Q: What does r2SCAN give for Ni2GeP (space group Pbcm, No. 57)?
A: The interband ε2 at 0.5 eV is 72, the interband ε2 at 0.75 eV is 33, the interband ε2 at 1 eV is 24, the interband ε2 at 1.25 eV is 21, the interband ε2 at 1.5 eV is 19 and the interband ε2 at 2 eV is 16.

Q: What does r2SCAN give for Mg4PtCu (space group I422)?
A: The interband ε2 at 3 eV is 6.6 and the interband ε2 at 5 eV is 3.9.